Computed values

DFT (r2SCAN) predicts that W4Ru3Co (space group I4/mmm, no. 139) has a formation energy of 0.12 eV per atom.